DFT results

bare TiN(100), reaction [C6H5O3P]H* + MoCl5 → [C6H5O3P]MoCl4* + HCl at a full inhibitor layer of phenylphosphonic acid (bound by PhPO3H2 → PC6H6O3* + ½ H2; 4.5 per nm²), 1.78 nm² cell
functional: rev-vdW-DF2//r2SCAN+rVV10
remark: not checked against measurements; from a constrained structure, not a true saddle
ΔE‡ relative to the separated reactants: 2.12 eV

amorphous HfO2 surface with an OH density of 6.7 nm⁻², reaction O-H* + HfCpCl3 → O-Hf(C5H5)Cl2* + HCl (HfCpCl3 = trichloro(cyclopentadienyl)hafnium) at a full inhibitor layer of butanethiol (bound by BuSH + OH* → C4H9S* + H2O; 3.3 per nm²), simulation cell cross-section 1.19 nm²
functional: optB88-vdW//r2SCAN+rVV10
remark: not checked against measurements; from a constrained structure, not a true saddle; one patch of a glass that a learned potential made
ΔE‡ relative to the separated reactants: -0.46 eV
reaction barrier from the adsorbed state: 0.99 eV
ΔE_TS, inhibited minus uninhibited surface, each at its best site: 0.73 eV

1 ML H(fcc)/Ru(0001), reaction Hf(MeCp)2Me(OMe) → C14H19HfO* + H* (by C-H scission; Hf(MeCp)2Me(OMe) = methoxo(methyl)bis(methylcyclopentadienyl)hafnium), simulation cell cross-section 1.01 nm²
functional: optB88-vdW//r2SCAN+rVV10
remark: r2SCAN+rVV10 missed its lab check on barriers
ΔE‡ relative to the separated reactants: 0.70 eV